First-principles data

Si, substitutional silver dopant paired with a hydrogen interstitial (Ag_Si–H_i), N↑ − N↓ equivalent to 1 μB at q = +1 and 2 μB at q = 0; HSE06 (remark: the spin is unsure; such values missed their lab check); relaxation energy (charge +1, from the geometry of charge 0): 0.11 eV; Huang Rhys factor (charge +1, from the geometry of charge 0): 7.5; effective phonon energy (charge +1, along the +1/0 configuration coordinate): 14 meV; relaxation energy (charge 0, from the geometry of charge +1): 0.11 eV; Huang Rhys factor (charge 0, from the geometry of charge +1): 7.8; effective phonon energy (charge 0, along the +1/0 configuration coordinate): 14 meV
alpha-quartz SiO2 (#154), copper interstitial (Cu_i), net magnetization 1 μB (q = +2), 0 μB (q = +1), metastable geometry for q = +1; HSE06 (remark: such values missed their lab check); relaxation energy (charge +2, from the geometry of charge +1): 1.24 eV; Huang Rhys factor (charge +2, from the geometry of charge +1): 39; effective phonon energy (charge +2, along the +2/+1 configuration coordinate): 25 meV; relaxation energy (charge +1, from the geometry of charge +2): 1.29 eV; Huang Rhys factor (charge +1, from the geometry of charge +2): 46; effective phonon energy (charge +1, along the +2/+1 configuration coordinate): 22 meV